Computed values

According to PBEsol+DMFT, Mn₄CoAl₅ (space group P4/mmm, #123) (+1% biaxial strain in the (001) plane, other dimensions held) has a largest persistent d-electron local moment in the paramagnet of 2.626 μB and a largest equal-time local magnetic moment of any d shell of 3.011 μB.